{"compound": "wurtzite ZnO", "space_group": "P63mc", "system": "C on O's site, charge +1, spin 3/2, about C3v symmetry, nucleus: O with 4 Zn at 1.93 to 2.00 Å, 3.22 Å from the atom with the most spin, mean of 9 alike", "method": "hybrid DFT (HSE06)", "remark": "this charge is never the stable one", "principal ¹⁷O hyperfine value (smallest in size) [MHz]": -0.84, "principal ¹⁷O hyperfine value (middle in size) [MHz]": -0.92, "principal ¹⁷O hyperfine value (largest in size) [MHz]": -8.76, "core-polarization part of the isotropic ¹⁷O hyperfine coupling [MHz]": 2.03}
{"compound": "α-quartz SiO2", "space_group": "P3221", "system": "Zr on Si's site, charge -1, spin 1/2, about C2 symmetry, nucleus: O with 1 Si at 1.58 Å and 1 Zr at 2.02 Å, 2.02 Å from the atom with the most spin, mean of 2 alike", "method": "hybrid DFT (HSE06)", "remark": "a lower, rearranged state exists", "principal ¹⁷O hyperfine value (smallest in size) [MHz]": 3.03, "principal ¹⁷O hyperfine value (middle in size) [MHz]": 4.20, "principal ¹⁷O hyperfine value (largest in size) [MHz]": -8.43, "core-polarization part of the isotropic ¹⁷O hyperfine coupling [MHz]": 2.30}
{"compound": "β-gallium(III) oxide", "space_group": "C2/m", "system": "Na_{Ga} defect, charge -1, spin 1/2, on the Ga site with 6 O at a mean 2.00 Å, about C1 symmetry, nucleus: O with 2 Ga at 1.77 to 1.78 Å and 1 Na at 2.11 Å, 3.18 Å from the atom with the most spin", "method": "hybrid DFT (HSE06)", "principal ¹⁷O hyperfine value (smallest in size) [MHz]": -0.32, "principal ¹⁷O hyperfine value (middle in size) [MHz]": -0.40, "principal ¹⁷O hyperfine value (largest in size) [MHz]": -9.49, "core-polarization part of the isotropic ¹⁷O hyperfine coupling [MHz]": 2.33}
{"compound": "rock-salt magnesium oxide", "system": "V_{Mg}-V_{O} pair, charge -1, spin 1/2, about C4v symmetry, nucleus: O with 6 Mg at 2.09 to 2.13 Å, 3.66 Å from the atom with the most spin, mean of 4 alike", "method": "hybrid DFT (HSE06)", "principal ¹⁷O hyperfine value (smallest in size) [MHz]": -13.9, "principal ¹⁷O hyperfine value (middle in size) [MHz]": -13.9, "principal ¹⁷O hyperfine value (largest in size) [MHz]": -22.2, "core-polarization part of the isotropic ¹⁷O hyperfine coupling [MHz]": 1.89}
{"compound": "InGaZnO4", "space_group": "P2/m", "system": "Cr on Ga's site, Ga and Zn ordered in rows, charge +1, spin 1, about Cs symmetry, nucleus: O with 1 Cr at 1.90 Å and 3 In at 2.23 to 2.27 Å, 1.9 Å from the atom with the most spin", "method": "hybrid DFT (HSE06)", "principal ¹⁷O hyperfine value (smallest in size) [MHz]": -0.32, "principal ¹⁷O hyperfine value (middle in size) [MHz]": 0.63, "principal ¹⁷O hyperfine value (largest in size) [MHz]": 6.80, "core-polarization part of the isotropic ¹⁷O hyperfine coupling [MHz]": 0.57}
{"compound": "monoclinic hafnia", "space_group": "P21/c", "system": "Hf_{i} defect, charge +1, spin 1/2, about C1 symmetry, nucleus: O with 4 Hf at 2.11 to 2.25 Å, 3.35 Å from the atom with the most spin", "method": "hybrid DFT (HSE06)", "principal ¹⁷O hyperfine value (smallest in size) [MHz]": -11.4, "principal ¹⁷O hyperfine value (middle in size) [MHz]": -11.6, "principal ¹⁷O hyperfine value (largest in size) [MHz]": -21.3, "core-polarization part of the isotropic ¹⁷O hyperfine coupling [MHz]": 2.02}
{"compound": "anatase titanium dioxide", "system": "Cu_{Ti} defect, charge -2, spin 1/2, about C2v symmetry, nucleus: O with 2 Ti at 1.83 to 1.84 Å and 1 Cu at 2.24 Å, 2.24 Å from the atom with the most spin", "method": "hybrid DFT (HSE06)", "principal ¹⁷O hyperfine value (smallest in size) [MHz]": -1.34, "principal ¹⁷O hyperfine value (middle in size) [MHz]": -1.55, "principal ¹⁷O hyperfine value (largest in size) [MHz]": -9.60, "core-polarization part of the isotropic ¹⁷O hyperfine coupling [MHz]": 1.67}
{"compound": "antiferrodistortive STO", "system": "V_{Sr} defect, charge -1, spin 1/2, about C1 symmetry, nucleus: O with 2 Ti at 1.88 to 2.07 Å and 2 Sr at 2.65 to 2.71 Å, 2.74 Å from the atom with the most spin, mean of 2 alike", "method": "hybrid DFT (HSE06)", "remark": "this charge is never the stable one; some of the distortion may be the host's own", "principal ¹⁷O hyperfine value (smallest in size) [MHz]": 0.90, "principal ¹⁷O hyperfine value (middle in size) [MHz]": 1.00, "principal ¹⁷O hyperfine value (largest in size) [MHz]": -14.1, "core-polarization part of the isotropic ¹⁷O hyperfine coupling [MHz]": 4.26}
{"compound": "rutile GeO2", "space_group": "P42/mnm", "system": "vacancy of Ge next to interstitial H, charge -2, spin 1/2, about Cs symmetry, nucleus: O with 2 Ge at 1.91 to 1.92 Å, with the most spin", "method": "hybrid DFT (HSE06)", "principal ¹⁷O hyperfine value (smallest in size) [MHz]": 79.9, "principal ¹⁷O hyperfine value (middle in size) [MHz]": 82.8, "principal ¹⁷O hyperfine value (largest in size) [MHz]": -317, "core-polarization part of the isotropic ¹⁷O hyperfine coupling [MHz]": 114}
{"compound": "alpha-aluminum oxide", "system": "Zn_{Al} defect, charge 0, spin 1/2, about C1 symmetry, nucleus: O with 3 Al at 1.83 to 1.92 Å and 1 Zn at 1.94 Å, 2.71 Å from the atom with the most spin", "method": "hybrid DFT (HSE06)", "principal ¹⁷O hyperfine value (smallest in size) [MHz]": 2.41, "principal ¹⁷O hyperfine value (middle in size) [MHz]": 2.48, "principal ¹⁷O hyperfine value (largest in size) [MHz]": -32.0, "core-polarization part of the isotropic ¹⁷O hyperfine coupling [MHz]": 9.26}
{"compound": "HfZrO4", "space_group": "Pc", "system": "C on O's site next to a vacancy of O, polar orthorhombic phase, Hf and Zr in alternate (001) planes, charge -1, spin 1/2, on the O site with 1 Hf and 2 Zr at a mean 2.11 Å and the O site with 2 Hf and 2 Zr at a mean 2.19 Å, about C1 symmetry, nucleus: O with 2 Hf at 2.03 to 2.12 Å and 1 Zr at 2.17 Å, 3.19 Å from the atom with the most spin", "method": "hybrid DFT (HSE06)", "remark": "this charge is never the stable one", "principal ¹⁷O hyperfine value (smallest in size) [MHz]": -10.5, "principal ¹⁷O hyperfine value (middle in size) [MHz]": -10.6, "principal ¹⁷O hyperfine value (largest in size) [MHz]": -21.0, "core-polarization part of the isotropic ¹⁷O hyperfine coupling [MHz]": 2.52}
{"compound": "bixbyite indium(III) oxide", "space_group": "Ia-3", "system": "Mg_{In}-V_{In} pair, charge 0, spin 1, on the In site with 6 O at a mean 2.18 Å and the In site with 6 O at a mean 2.19 Å, about C1 symmetry, nucleus: O with 3 In at 2.06 to 2.15 Å, 3.61 Å from the atom with the most spin", "method": "hybrid DFT (HSE06)", "principal ¹⁷O hyperfine value (smallest in size) [MHz]": -0.06, "principal ¹⁷O hyperfine value (middle in size) [MHz]": -0.24, "principal ¹⁷O hyperfine value (largest in size) [MHz]": -7.48, "core-polarization part of the isotropic ¹⁷O hyperfine coupling [MHz]": 1.90}
{"compound": "monoclinic ZrO2", "space_group": "P21/c", "system": "interstitial Zr, charge +1, spin 1/2, about C1 symmetry, nucleus: O with 4 Zr at 2.14 to 2.24 Å, 2.16 Å from the atom with the most spin", "method": "hybrid DFT (HSE06)", "principal ¹⁷O hyperfine value (smallest in size) [MHz]": 3.87, "principal ¹⁷O hyperfine value (middle in size) [MHz]": -5.53, "principal ¹⁷O hyperfine value (largest in size) [MHz]": 8.11, "core-polarization part of the isotropic ¹⁷O hyperfine coupling [MHz]": 0.53}
{"compound": "zinc-blende Si0.5Ge0.5", "system": "H_{i}-O_{i} pair, an ordered alloy, charge 0, spin 1/2, about Cs symmetry, nucleus: O with 1 Si at 1.63 Å and 1 Ge at 1.85 Å, part of the defect, 2.6 Å from the atom with the most spin", "method": "hybrid DFT (HSE06)", "remark": "this charge is never the stable one", "principal ¹⁷O hyperfine value (smallest in size) [MHz]": -80.2, "principal ¹⁷O hyperfine value (middle in size) [MHz]": -80.5, "principal ¹⁷O hyperfine value (largest in size) [MHz]": -91.0, "core-polarization part of the isotropic ¹⁷O hyperfine coupling [MHz]": 1.14}